WSSe bilayer sliding from AbA BcB to AbA CaC stacking, lower layer S-W-Se and upper layer Se-W-S from the bottom, under a vertical pressure of 8 GPa, sites lettered from the bottom, anions in capitals / optB86b-vdW (remark: not checked against measurements; sensitive to the choice of valence shells) / energy barrier for interlayer sliding 59.82 meV per unit cell / barrier height per unit area along the sliding path 6.614 meV/Å² / max. interlayer shear stress 1776 MPa
a bilayer of α-In2Se3-type In2S3 (fourfold side up) on α-In2Se3-type In2S3 (fourfold side down) sliding from AbBcA BaCcB to AbBcA CbAaC stacking, at +4% biaxial strain, sites lettered from the bottom, anions in capitals / optB86b-vdW (remark: not checked against measurements; this method probably binds layers somewhat too strongly; a change to the β form may be easier than sliding) / energy barrier for interlayer sliding 31.14 meV per unit cell / barrier height per unit area along the sliding path 2.206 meV/Å²
monolayer of CdCl$_{2}$ sliding over an identically oriented SnSe$_{2}$ monolayer from the AbC AbC to the AbC BcA arrangement, sites lettered from the bottom, anions in capitals, strained to a common lattice / r2SCAN+rVV10 (remark: not checked against measurements) / sliding barrier starting from the AbC AbC stacking configuration 13.38 meV per unit cell / areal energy barrier to sliding, leaving the AbC AbC stacking configuration 1.062 meV/Å² / sliding barrier starting from the AbC BcA stacking configuration 12.93 meV per unit cell / peak interlayer shear stress out of AbC AbC stacking 240 MPa